First-principles data

With r2SCAN+D3(BJ), we obtain for the V<sub>Sc</sub><sup>0</sup> defect (14-fold site) in rhombohedral Sc<sub>4</sub>Zn<sub>3</sub>Al [R-3m] (simulation box of 32 atoms) a density of states within about 0.4 eV of the Fermi level of 0.686 states/eV per atom.

Calculations on the V<sub>Pd</sub><sup>0</sup> defect in rhombohedral Mg<sub>4</sub>RhPd<sub>2</sub>Ag [R-3m] (simulation box of 32 atoms) with revTPSS yield a density of states within about 0.4 eV of the Fermi level of 0.403 states/eV per atom.